Simulation summary

rhombohedral MgZn2In2O6 (magnesium zinc indium oxide) (R3m), -1% isotropic strain within the (11-20) plane | r2SCAN | energy difference ΔE with respect to the unstrained lattice: 1.430 meV atom⁻¹ | direction-averaged in-plane stress σ_ip (positive for tension): -1.788 GPa
cubic Cs2RbAsF6 (Fm-3m), +1.6% uniaxial strain parallel to [110] | HSE06 (remark: without LO-TO splitting) | highest optical phonon frequency at Γ: 477 cm⁻¹
monoclinic InGaAlVAs4 (Pm) | r2SCAN | mass per unit volume: 4.791 g/cc | mean distance to the closest neighbouring atom: 2.481 Å | unit-cell edge length a: 7.031 Å | b lattice parameter: 4.101 Å | c-axis length: 7.137 Å | conventional unit cell angle β: 108.8 deg
Au2RuBr6 (R-3), on the lattice of Ag2RuBr6 | rVV10 (remark: doubtful; without LO-TO splitting) | highest optical phonon frequency at Γ: 215 cm⁻¹